Calculated properties

When Ni$_{3}$Cd$_{2}$Si (space group R$\bar{3}$m, no. 166) is calculated with DFT (r2SCAN) (remark: without LO-TO splitting), the top optical phonon is 389 cm⁻¹. We ran DFT-LDA on Hg$_{2}$Mg$_{2}$Ca (space group I4/mmm, no. 139) (lattice fixed to that of CaMg$_{2}$Au$_{2}$) (remark: without LO-TO splitting) and found that its top optical phonon is 345 cm⁻¹. When BaHgSbH (space group P4/nmm) (on the lattice of BaHgAsH) is calculated with PET-MAD-S 1.6 (machine-learned potential) (remark: without LO-TO splitting), the top optical phonon is 778 cm⁻¹. When BaO4 (space group P2/m) (on the lattice of CaO4) is calculated with rVV10 (remark: without LO-TO splitting), the top optical phonon is 1325 cm⁻¹. We ran DFT (PBEsol) on GaRuSr$_{2}$ (space group R3m, no. 160) (remark: without LO-TO splitting) and found that its top optical phonon is 243 cm⁻¹. We ran hybrid DFT (HSE06) on ordered Mg$_{0.5}$Cd$_{0.5}$S$_{0.5}$Te$_{0.5}$ (space group P3m1, no. 156) (remark: without LO-TO splitting) and found that its top optical phonon is 344 cm⁻¹. When AuTa$_{4}$ (space group I4/m, no. 87) is calculated with DFT (r2SCAN) (remark: without LO-TO splitting), the top optical phonon is 184 cm⁻¹. When MnSn$_{3}$O (space group Pm$\bar{3}$m, no. 221) is calculated with hybrid DFT (HSE06) (remark: without LO-TO splitting), the top optical phonon is 100 cm⁻¹. When Sr5AsP7 (space group Cm) is calculated with DFT (PBEsol) (remark: without LO-TO splitting), the top optical phonon is 438 cm⁻¹. We ran GFN1-xTB (tight binding) on AlIn$_{2}$P$_{2}$As (space group I$\bar{4}$m2, no. 119) (-1.6% (001) biaxial strain) (remark: without LO-TO splitting) and found that its top optical phonon is 377 cm⁻¹. When Mg$_{2}$Ba$_{3}$As$_{4}$ (space group C2/m, no. 12) (pressurized to 3 GPa) is calculated with SOGGA (remark: without LO-TO splitting), the top optical phonon is 290 cm⁻¹. We ran PET-MAD-S 1.6+D3(BJ) (machine-learned potential) on Bi2STeBr2 (space group P3m1) (remark: without LO-TO splitting) and found that its top optical phonon is 247 cm⁻¹.